Relaxed structures from a DFT study of interstitial O near the interface of amorphous HfO2 on amorphous In3GaZn2O8

They can include metastable forms and reference structures, such as a clean host or a free molecule. Learned potentials proposed many of the starting structures, and made any amorphous part.

A periodic cell (Ga10Hf40In30O161Zn20), relaxed in HSE06:
261
Lattice="11 0 0 0 11 0 0 0 26.6804" pbc="T T T"
O 4.327 5.768 0.329
In 1.748 9.252 0.28
O 5.014 0.034 0.546
O 3.505 8.278 0.725
Ga 0.885 4.066 0.782
In 9.634 1.843 0.931
O 10.626 5.423 1.013
Zn 5.061 1.894 1.117
O 0.463 7.796 1.126
Zn 6.923 7.406 1.43
O 7.019 5.314 1.47
O 7.412 9.648 1.473
O 8.888 7.367 1.556
In 9.61 9.431 1.794
In 1.913 0.941 1.941
O 0.616 2.583 1.923
O 0.704 10.224 1.903
O 2.003 5.04 2.011
In 4.873 9.523 1.973
In 3.681 6.51 2.131
Zn 7.216 0.421 2.252
In 8.913 5.29 2.348
Ga 0.755 6.434 2.415
O 9.232 0.436 2.48
O 3.57 2.148 2.453
O 6.461 2.291 2.505
Zn 5.967 4.136 2.517
O 9.183 3.227 2.762
O 5.389 7.627 2.766
O 3.117 10.398 2.928
Zn 3.044 3.805 3.313
O 2.13 7.356 3.275
O 4.619 5.039 3.491
O 5.781 10.719 3.551
O 10.502 5.99 3.682
In 1.525 9.246 3.694
Zn 4.211 0.833 3.857
O 10.249 9.113 3.882
Zn 7.787 2.43 3.965
In 0.008 3.356 4.002
O 7.904 5.641 4.246
O 0.659 1.288 4.316
In 9.941 0.128 4.526
In 5.771 6.594 4.678
In 9.234 7.401 4.678
O 1.851 3.977 4.788
O 7.276 8.111 4.879
O 8.012 0.687 4.955
In 6.628 9.952 5.325
O 3.463 1.319 5.511
O 9.804 3.671 5.641
O 7.067 3.103 5.673
O 3.829 6.914 5.687
O 1.832 9.292 5.744
Ga 8.098 4.658 5.85
In 2.6 5.269 6.226
In 1.52 1.128 6.258
O 4.729 9.716 6.323
O 6.324 5.52 6.359
O 10.644 0.025 6.536
Ga 3.34 8.476 6.519
O 9.892 7.925 6.561
Ga 4.249 0.41 6.92
Zn 5.51 3.605 6.873
In 7.618 1.437 6.954
Zn 0.31 9.167 6.983
O 7.425 10.373 7.21
O 5.559 1.582 7.401
O 3.836 4.266 7.497
O 8.82 5.305 7.45
O 1.018 5.508 7.489
In 10.574 3.967 7.665
O 2.725 0.285 7.915
O 0.844 2.246 7.926
Ga 9.148 7.036 7.945
O 9.074 2.309 8.074
Zn 6.365 6.055 8.175
O 2.812 8.11 8.253
In 10.297 0.573 8.57
O 7.537 7.551 8.743
O 6.334 4.085 8.813
O 0.473 9.758 8.873
Zn 1.469 6.717 8.981
In 7.029 9.659 9.089
O 10.407 7.014 9.294
Zn 5.421 1.328 9.416
Zn 2.128 1.929 9.363
In 4.303 4.466 9.542
In 2.61 9.787 9.528
O 5.013 10.395 9.572
O 7.288 1.255 9.728
In 8.02 3.358 9.748
O 9.033 10.037 9.738
O 10.032 4.233 9.793
O 5.263 6.419 9.827
O 3.982 2.458 9.892
O 2.656 5.649 10.253
Ga 10.498 8.794 10.264
O 10.422 1.192 10.522
O 2.312 0.445 10.745
O 1.318 8.022 10.722
Ga 9.796 5.9 10.781
In 6.999 7.049 10.984
In 3.767 7.181 11.124
In 8.519 0.58 11.249
O 1.644 2.961 11.19
O 8.005 5.266 11.166
O 6.635 9.065 11.156
O 9.159 7.658 11.328
O 3.567 9.144 11.535
Ga 5.156 10.128 11.531
In 10.606 3.024 11.577
O 8.512 2.704 11.767
Zn 0.754 0.379 11.852
In 3.556 1.917 11.926
O 4.032 4.061 12.118
In 2.025 4.78 12.111
O 10.797 9.682 12.092
O 5.417 0.879 12.22
O 10.868 5.229 12.173
O 5.396 6.745 12.54
In 1.308 8.31 12.793
Zn 8.043 4.208 12.903
O 8.053 10.698 13.021
In 9.112 8.796 13.082
O 10.822 1.518 13.157
O 2.592 6.591 13.181
Ga 4.968 5.095 13.271
O 2.61 1.009 13.565
O 5.196 9.857 13.671
O 6.385 4.089 13.792
O 10.685 7.484 13.868
O 1.229 3.937 13.96
Zn 5.863 8.049 13.969
O 7.722 7.745 14.096
Hf 6.357 0.413 14.206
Zn 3.367 10.369 14.329
O 9.181 4.607 14.423
Hf 10.962 5.574 14.379
Zn 9.781 0.748 14.695
Hf 1.185 2.035 14.688
O 2.223 8.768 14.661
O 4.319 5.302 15.01
O 5.205 1.923 15.089
Hf 3.131 6.993 15.344
O 8.074 0.443 15.387
O 0.486 10.966 15.394
Zn 8.286 6.716 15.562
O 10.433 2.457 15.66
O 4.888 7.977 15.664
Hf 5.823 3.887 15.763
O 1.475 5.926 15.829
O 2.452 2.385 16.237
O 5.862 10.77 16.185
O 9.996 5.947 16.268
O 3.113 10.726 16.284
O 7.481 2.797 16.384
Hf 9.241 3.87 16.45
O 6.969 5.433 16.378
Hf 1.365 9.746 16.667
Hf 4.343 1.212 16.847
O 7.634 7.931 17.061
Hf 5.808 8.935 17.194
Hf 7.785 0.911 17.315
O 4.671 3.378 17.331
O 2.501 7.839 17.282
O 10.794 8.295 17.373
O 0.122 4.112 17.612
Hf 0.631 6.418 17.649
O 9.471 10.684 17.668
Hf 2.004 3.314 17.919
O 8.61 4.639 18.246
O 5.951 1.27 18.331
O 9.242 2.074 18.25
Hf 7.067 6.026 18.337
Hf 9.039 8.809 18.338
O 5.297 7.4 18.422
O 4.487 9.902 18.518
O 7.218 10.017 18.509
O 1.29 10.668 18.472
O 3.364 1.889 18.677
O 2.164 5.192 18.703
O 0.897 2.124 19.122
Hf 10.485 0.563 19.231
O 5.936 4.831 19.299
Hf 3.583 8.155 19.347
Hf 5.245 3.001 19.435
Hf 10.039 3.671 19.447
O 10.666 5.883 19.511
O 8.351 7.179 19.482
O 1.471 7.733 19.735
O 10.005 9.489 20.005
Hf 5.897 10.691 20.023
Hf 2.506 0.671 20.082
O 6.828 2.514 20.521
Hf 1.5 5.791 20.625
O 3.585 6.583 20.634
O 4.527 1.033 20.724
O 9.843 1.934 20.709
O 2.731 9.707 20.728
O 8.757 4.506 20.793
O 5.098 9.038 20.91
O 0.648 0.181 20.996
O 0.502 3.985 21.018
O 4.248 3.672 21.117
Hf 9.289 6.365 21.139
Hf 0.713 9.083 21.195
O 7.359 10.707 21.339
O 2.309 1.909 21.716
O 0.09 6.982 21.886
Hf 7.468 3.534 22.032
O 8.035 7.677 22.024
Hf 0.333 2.148 22.078
Hf 4.329 5.45 22.157
O 6.34 5.248 22.263
O 2.231 5.624 22.52
Hf 3.936 9.128 22.59
Hf 8.24 9.586 22.619
Hf 4.158 2.128 22.651
O 1.996 8.542 22.8
O 10.259 9.413 22.806
O 4.21 0.022 23.116
O 8.684 5.38 23.176
O 4.885 7.336 23.229
O 6.191 2.371 23.264
O 8.885 2.636 23.281
O 4.045 4.043 23.617
Hf 7.038 6.722 23.61
O 0.623 0.687 23.717
O 0.427 3.255 23.811
Hf 1.353 6.869 23.822
O 7.152 8.786 24.129
O 8.646 10.922 24.239
O 3.227 1.819 24.558
Hf 9.684 4.193 24.562
Hf 7.538 1.673 24.668
Hf 10.544 10.259 24.699
O 3.788 9.176 24.835
O 10.922 5.935 24.88
O 6.134 0.203 24.968
O 5.825 5.806 25.033
O 2.848 6.305 25.003
Hf 1.179 1.932 25.248
O 0.638 8.523 25.244
Hf 4.133 0.104 25.271
O 8.349 6.974 25.271
O 8.064 3.374 25.567
Hf 3.869 4.338 25.586
Hf 4.509 7.383 25.641
O 8.615 5.708 25.89
Hf 7.333 9.884 26.057
O 10.857 0.629 26.177
O 10.623 3.177 26.228
O 2.194 3.516 26.281
Zn 6.76 4.61 26.347
O 9.368 9.238 26.257
O 5.268 3.181 26.397
Hf 10.113 7.129 26.407
O 2.382 0.286 26.5
O 6.076 8.304 26.538
O 7.957 0.904 26.644

A periodic cell (Ga10Hf40In30O161Zn20), relaxed in HSE06:
261
Lattice="11 0 0 0 11 0 0 0 26.6804" pbc="T T T"
O 4.327 5.768 0.329
In 1.748 9.252 0.281
O 5.019 0.032 0.545
O 3.505 8.277 0.725
Ga 0.885 4.066 0.782
In 9.635 1.842 0.931
O 10.626 5.422 1.013
Zn 5.061 1.893 1.116
O 0.463 7.795 1.125
Zn 6.923 7.405 1.431
O 7.019 5.313 1.471
O 7.413 9.647 1.474
O 8.888 7.366 1.556
In 9.61 9.43 1.794
In 1.913 0.941 1.941
O 0.616 2.582 1.922
O 0.704 10.224 1.903
O 2.003 5.039 2.011
In 4.873 9.522 1.973
In 3.681 6.51 2.132
Zn 7.217 0.421 2.254
In 8.913 5.29 2.349
Ga 0.755 6.433 2.415
O 9.232 0.435 2.48
O 3.57 2.147 2.453
O 6.461 2.29 2.505
Zn 5.967 4.135 2.518
O 9.184 3.227 2.762
O 5.389 7.626 2.766
O 3.117 10.398 2.928
Zn 3.044 3.804 3.313
O 2.13 7.356 3.274
O 4.619 5.038 3.492
O 5.781 10.718 3.551
O 10.502 5.99 3.682
In 1.525 9.245 3.694
Zn 4.211 0.832 3.857
O 10.25 9.112 3.882
Zn 7.787 2.43 3.965
In 0.008 3.356 4.003
O 7.904 5.641 4.246
O 0.66 1.287 4.315
In 9.941 0.128 4.525
In 5.77 6.594 4.678
In 9.235 7.4 4.679
O 1.851 3.976 4.789
O 7.276 8.111 4.88
O 8.012 0.686 4.955
In 6.628 9.951 5.325
O 3.463 1.32 5.51
O 9.804 3.671 5.641
O 7.067 3.103 5.674
O 3.829 6.914 5.688
O 1.832 9.292 5.744
Ga 8.098 4.658 5.85
In 2.6 5.269 6.226
In 1.521 1.129 6.258
O 4.729 9.716 6.324
O 6.324 5.519 6.359
O 10.645 0.026 6.536
Ga 3.34 8.476 6.52
O 9.892 7.925 6.561
Ga 4.25 0.41 6.919
Zn 5.51 3.605 6.873
In 7.618 1.437 6.954
Zn 0.31 9.167 6.983
O 7.425 10.373 7.21
O 5.559 1.582 7.401
O 3.836 4.266 7.497
O 8.82 5.304 7.451
O 1.018 5.507 7.489
In 10.574 3.967 7.665
O 2.726 0.285 7.914
O 0.844 2.246 7.926
Ga 9.148 7.036 7.945
O 9.074 2.309 8.074
Zn 6.364 6.055 8.175
O 2.812 8.11 8.254
In 10.297 0.572 8.57
O 7.537 7.551 8.743
O 6.334 4.085 8.814
O 0.474 9.759 8.874
Zn 1.47 6.717 8.981
In 7.029 9.659 9.089
O 10.407 7.014 9.294
Zn 5.421 1.328 9.416
Zn 2.128 1.93 9.363
In 4.303 4.466 9.542
In 2.612 9.787 9.527
O 5.012 10.394 9.573
O 7.287 1.255 9.728
In 8.019 3.357 9.748
O 9.033 10.037 9.739
O 10.032 4.233 9.793
O 5.263 6.42 9.828
O 3.982 2.458 9.892
O 2.656 5.649 10.253
Ga 10.498 8.794 10.263
O 10.421 1.192 10.521
O 2.312 0.445 10.745
O 1.318 8.021 10.722
Ga 9.796 5.9 10.781
In 6.999 7.049 10.984
In 3.767 7.181 11.125
In 8.518 0.58 11.249
O 1.643 2.961 11.19
O 8.005 5.266 11.167
O 6.635 9.065 11.157
O 9.159 7.658 11.328
O 3.566 9.144 11.536
Ga 5.156 10.128 11.532
In 10.605 3.025 11.576
O 8.511 2.704 11.768
Zn 0.753 0.379 11.851
In 3.556 1.917 11.926
O 4.032 4.061 12.118
In 2.025 4.78 12.111
O 10.797 9.682 12.092
O 5.417 0.879 12.221
O 10.868 5.229 12.174
O 5.396 6.745 12.54
In 1.308 8.31 12.792
Zn 8.043 4.209 12.904
O 8.055 10.699 13.022
In 9.112 8.796 13.082
O 10.822 1.518 13.157
O 2.592 6.591 13.181
Ga 4.968 5.095 13.271
O 2.61 1.01 13.566
O 5.196 9.857 13.671
O 6.385 4.089 13.793
O 10.685 7.485 13.868
O 1.228 3.938 13.96
Zn 5.863 8.05 13.969
O 7.722 7.746 14.097
Hf 6.357 0.413 14.206
Zn 3.367 10.369 14.328
O 9.181 4.607 14.423
Hf 10.962 5.574 14.379
Zn 9.78 0.748 14.692
Hf 1.185 2.035 14.687
O 2.223 8.768 14.661
O 4.319 5.302 15.01
O 5.206 1.923 15.089
Hf 3.131 6.993 15.344
O 8.074 0.445 15.387
O 0.486 10.967 15.394
Zn 8.286 6.716 15.562
O 10.433 2.457 15.66
O 4.888 7.978 15.664
Hf 5.822 3.888 15.764
O 1.475 5.927 15.829
O 2.452 2.384 16.237
O 5.862 10.771 16.185
O 9.996 5.948 16.268
O 3.114 10.725 16.283
O 7.48 2.798 16.386
Hf 9.241 3.87 16.45
O 6.968 5.434 16.379
Hf 1.365 9.747 16.666
Hf 4.343 1.212 16.847
O 7.634 7.932 17.061
Hf 5.808 8.935 17.193
Hf 7.785 0.912 17.315
O 4.67 3.38 17.331
O 2.501 7.839 17.282
O 10.794 8.295 17.372
O 0.123 4.112 17.612
Hf 0.631 6.419 17.65
O 9.471 10.684 17.668
Hf 2.005 3.314 17.919
O 9.242 2.075 18.249
O 8.61 4.639 18.246
O 5.951 1.27 18.331
Hf 7.068 6.027 18.338
Hf 9.039 8.809 18.338
O 5.298 7.401 18.422
O 4.487 9.902 18.517
O 7.218 10.017 18.51
O 1.29 10.668 18.471
O 3.364 1.889 18.676
O 2.165 5.192 18.703
O 0.897 2.125 19.122
Hf 10.486 0.563 19.231
O 5.936 4.831 19.299
Hf 3.583 8.155 19.347
Hf 5.245 3.001 19.435
Hf 10.039 3.671 19.447
O 10.666 5.883 19.511
O 8.352 7.179 19.482
O 1.471 7.733 19.735
O 10.006 9.49 20.005
Hf 5.897 10.691 20.023
Hf 2.505 0.671 20.082
O 6.828 2.514 20.52
Hf 1.5 5.791 20.625
O 3.586 6.583 20.634
O 4.527 1.033 20.724
O 9.843 1.935 20.708
O 2.731 9.707 20.728
O 8.757 4.507 20.793
O 5.097 9.038 20.91
O 0.648 0.181 20.996
O 0.502 3.985 21.017
O 4.248 3.672 21.117
Hf 9.289 6.365 21.139
Hf 0.713 9.083 21.195
O 7.359 10.706 21.339
O 2.308 1.909 21.716
O 0.09 6.982 21.886
Hf 7.469 3.534 22.031
O 8.035 7.677 22.024
Hf 0.332 2.148 22.078
Hf 4.329 5.45 22.157
O 6.34 5.247 22.263
O 2.231 5.624 22.52
Hf 3.936 9.128 22.59
Hf 8.24 9.586 22.619
Hf 4.158 2.128 22.651
O 1.996 8.542 22.8
O 10.259 9.412 22.806
O 4.21 0.022 23.115
O 8.685 5.38 23.175
O 4.886 7.336 23.229
O 6.192 2.37 23.263
O 8.886 2.637 23.279
O 4.045 4.043 23.617
Hf 7.039 6.721 23.611
O 0.623 0.687 23.717
O 0.428 3.255 23.811
Hf 1.354 6.869 23.823
O 7.153 8.785 24.131
O 8.648 10.923 24.236
O 3.227 1.818 24.558
Hf 9.685 4.193 24.562
Hf 7.539 1.672 24.666
Hf 10.544 10.259 24.699
O 3.789 9.176 24.834
O 10.922 5.935 24.88
O 6.134 0.202 24.966
O 5.825 5.805 25.033
O 2.848 6.305 25.003
Hf 1.18 1.932 25.248
O 0.638 8.523 25.244
Hf 4.134 0.104 25.271
O 8.348 6.972 25.273
O 8.064 3.374 25.565
Hf 3.87 4.337 25.586
Hf 4.509 7.383 25.641
O 8.615 5.706 25.89
Hf 7.331 9.885 26.059
O 10.858 0.629 26.177
O 10.623 3.177 26.227
O 2.195 3.515 26.28
Zn 6.76 4.609 26.347
O 9.367 9.238 26.256
O 5.268 3.18 26.396
Hf 10.113 7.129 26.407
O 2.384 0.285 26.501
O 6.076 8.303 26.54
O 7.958 0.903 26.643

A periodic cell (Ga10Hf40In30O161Zn20, charge -1, net moment 1 μB), relaxed in HSE06:
261
Lattice="11 0 0 0 11 0 0 0 26.6804" pbc="T T T"
In 1.877 9.142 0.139
O 7.888 0.977 0.17
O 4.661 4.936 0.544
O 3.663 8.107 0.589
O 4.35 0.132 0.751
Ga 0.811 3.995 0.779
In 9.703 1.727 1.015
O 10.543 5.415 0.955
O 0.409 7.747 0.992
Zn 5.139 1.869 1.143
O 6.8 9.552 1.152
O 7.154 5.501 1.565
In 2.188 0.87 1.735
O 0.678 2.385 1.775
Zn 7.028 7.54 1.795
O 1.027 10.133 1.838
O 2.001 4.988 1.924
In 3.766 6.376 1.944
In 10.031 9.341 1.889
Zn 7.274 0.343 2.03
In 4.804 9.535 2.041
Zn 5.848 4.238 2.247
Ga 0.779 6.406 2.298
O 6.492 2.419 2.408
In 8.985 5.241 2.427
O 8.877 7.604 2.381
O 9.233 0.212 2.489
O 3.623 2.209 2.481
O 9.266 3.161 2.845
O 5.312 7.619 2.808
O 2.207 7.343 3.062
O 3.22 10.408 3.172
Zn 3.051 3.828 3.344
O 4.624 5.063 3.494
O 5.917 10.807 3.484
O 10.671 5.824 3.673
In 1.726 9.161 3.833
Zn 4.323 0.927 3.868
Zn 7.713 2.41 3.921
O 10.564 9.192 4.023
In 0.009 3.534 4.118
O 7.996 5.649 4.314
O 0.603 1.492 4.417
In 9.223 7.463 4.54
In 10.017 0.189 4.55
In 5.742 6.569 4.696
O 1.914 3.993 4.864
O 7.22 8.112 4.915
O 8.077 0.708 4.966
In 6.676 9.99 5.314
O 3.529 1.405 5.512
O 7.1 3.095 5.669
O 9.828 3.767 5.776
O 3.873 6.907 5.804
Ga 8.11 4.672 5.892
O 1.926 9.105 5.901
In 1.563 1.332 6.267
In 2.635 5.28 6.302
O 4.777 9.752 6.349
O 6.305 5.469 6.359
O 9.871 7.937 6.479
O 10.742 0.065 6.573
Ga 3.468 8.455 6.69
Ga 4.278 0.453 6.903
Zn 5.516 3.587 6.862
Zn 0.294 9.178 6.948
In 7.67 1.463 6.951
O 7.471 10.402 7.212
O 5.605 1.587 7.421
O 3.838 4.207 7.54
O 8.732 5.354 7.545
O 1.035 5.574 7.534
In 10.565 4.042 7.747
O 2.737 0.373 7.871
Ga 9.127 7.117 7.902
O 0.87 2.347 7.972
O 9.097 2.309 8.127
Zn 6.528 6.001 8.167
O 3.055 8.121 8.502
In 10.358 0.585 8.593
O 7.542 7.633 8.734
O 6.374 4.023 8.825
O 0.546 9.737 8.885
Zn 1.406 6.717 9.059
In 7.059 9.738 9.104
O 10.366 7.052 9.272
Zn 5.445 1.358 9.431
Zn 2.114 2.077 9.428
In 2.649 9.973 9.485
In 4.375 4.456 9.563
O 4.962 10.436 9.585
O 9.096 10.059 9.745
O 7.303 1.183 9.767
In 8.051 3.338 9.781
O 10.049 4.262 9.832
O 5.376 6.373 9.758
O 4.007 2.473 9.932
O 2.728 5.67 10.231
Ga 10.525 8.801 10.281
O 10.466 1.242 10.537
In 3.817 7.383 10.638
O 2.307 0.54 10.764
Ga 9.796 5.942 10.791
O 1.256 7.896 10.769
In 7.011 7.088 11.018
O 6.58 9.09 11.114
O 1.657 3.043 11.203
O 8.01 5.298 11.171
In 8.589 0.59 11.277
O 9.155 7.695 11.34
O 3.506 9.169 11.525
In 10.633 3.074 11.649
Ga 5.12 10.159 11.554
O 8.529 2.722 11.788
Zn 0.771 0.4 11.891
In 3.569 1.973 11.97
O 4.037 4.091 12.136
In 2.056 4.872 12.098
O 10.836 9.696 12.09
O 5.414 0.909 12.232
O 10.879 5.276 12.175
O 5.268 6.826 12.449
In 1.342 8.317 12.806
Zn 8.1 4.268 12.915
O 8.046 10.674 13.007
In 9.129 8.806 13.111
O 10.807 1.526 13.178
Ga 4.987 5.177 13.227
O 2.264 6.492 13.45
O 2.604 1.02 13.569
O 5.182 9.874 13.646
O 6.415 4.183 13.748
O 1.212 3.916 13.94
O 10.668 7.565 13.929
Zn 5.816 8.048 13.931
O 7.679 7.697 14.014
Hf 6.36 0.424 14.197
O 9.269 4.644 14.408
Hf 0.071 5.649 14.394
Zn 3.374 10.39 14.357
Zn 9.797 0.754 14.745
Hf 1.19 2.056 14.701
O 2.25 8.788 14.684
O 4.351 5.342 14.984
O 5.226 1.96 15.051
O 8.071 0.439 15.369
Hf 3.112 6.976 15.386
O 0.5 10.969 15.384
Zn 8.304 6.738 15.52
O 4.877 7.999 15.647
O 10.445 2.45 15.703
Hf 5.862 3.922 15.719
O 1.513 5.852 15.952
O 2.482 2.449 16.224
O 5.844 10.797 16.166
O 7.518 2.812 16.333
O 10.023 5.992 16.268
O 3.118 10.781 16.298
Hf 9.264 3.921 16.425
O 7.008 5.448 16.364
Hf 1.378 9.752 16.657
Hf 4.355 1.279 16.825
O 7.622 7.951 17.017
Hf 5.791 8.947 17.179
Hf 7.779 0.929 17.301
O 4.768 3.409 17.315
O 2.508 7.858 17.293
O 10.806 8.321 17.353
O 0.077 4.115 17.634
O 9.464 10.7 17.623
Hf 0.63 6.452 17.706
Hf 1.945 3.334 17.915
O 8.598 4.641 18.231
O 5.95 1.287 18.324
O 9.189 2.057 18.305
Hf 7.08 6.041 18.336
Hf 9.03 8.823 18.295
O 5.303 7.404 18.41
O 1.291 10.686 18.444
O 4.486 9.894 18.532
O 7.209 10.032 18.483
O 3.363 1.953 18.659
O 2.16 5.172 18.723
O 0.863 2.116 19.105
Hf 10.457 0.553 19.229
Hf 5.262 3.03 19.433
O 5.97 4.863 19.361
Hf 3.582 8.143 19.366
Hf 9.996 3.662 19.465
O 10.661 5.867 19.521
O 8.366 7.193 19.46
O 1.474 7.703 19.707
O 10.037 9.5 19.913
Hf 2.489 0.674 20.02
Hf 5.887 10.693 20.014
O 6.79 2.478 20.569
Hf 1.519 5.77 20.649
O 3.602 6.549 20.609
O 4.499 1.017 20.701
O 9.813 1.93 20.75
O 2.7 9.711 20.725
O 8.688 4.479 20.788
O 5.059 9.048 20.941
O 0.652 0.189 20.952
O 0.486 3.984 21.003
O 4.271 3.701 21.113
Hf 9.319 6.329 21.141
Hf 0.665 9.087 21.189
O 7.361 10.616 21.309
O 2.291 1.926 21.642
O 0.131 6.985 21.875
O 8.045 7.6 22.049
Hf 0.336 2.119 22.059
Hf 7.441 3.49 22.096
Hf 4.447 5.503 22.161
O 6.448 5.268 22.461
O 2.285 5.552 22.534
Hf 4.12 2.176 22.597
Hf 3.855 9.241 22.578
O 10.157 9.57 22.628
Hf 8.12 9.499 22.668
O 1.922 8.598 22.815
O 8.953 5.372 23.096
O 4.193 0.126 23.167
O 4.348 7.341 23.235
O 6.106 2.273 23.274
O 8.675 2.641 23.51
O 4.152 4.107 23.621
O 0.505 0.633 23.669
O 0.277 3.208 23.786
Hf 1.548 6.825 23.832
Hf 7.555 6.69 23.884
O 6.642 8.688 24.009
O 8.453 10.823 24.336
O 3.067 1.98 24.448
O 8.983 8.181 24.551
Hf 10.418 10.161 24.629
Hf 9.59 4.173 24.663
O 0.067 5.909 24.826
Hf 7.243 1.751 24.935
O 3.753 9.312 24.881
O 5.93 6.027 24.983
Hf 1.004 1.869 25.221
O 2.953 6.247 25.238
O 0.653 8.523 25.179
O 6.077 0.021 25.282
Hf 4.08 0.342 25.297
Hf 4.549 7.5 25.336
Hf 3.858 3.983 25.569
O 8.584 5.925 25.616
O 7.815 3.522 25.671
Hf 7.431 9.6 25.819
O 5.165 2.427 25.949
O 10.657 0.569 26.086
Hf 10.121 7.191 26.079
O 2.173 0.263 26.223
O 10.511 3.14 26.232
O 2.091 3.443 26.242
Zn 6.864 5.031 26.41
O 6.382 7.86 26.486
O 9.372 9.23 26.604
